{"formula": "MnZnPI", "sg": "No. 8", "case": "under biaxial strain of +0.75% in the (010) plane", "xc": "DFT (PBE)", "DOS near E_F (about ±0.4 eV) [states/eV per atom]": 0.170, "largest on-site spin moment [Bohr magnetons]": 3.915, "strain energy per atom [meV per atom]": 0.337, "direction-averaged in-plane stress σ_ip (positive for tension) [GPa]": 0.352}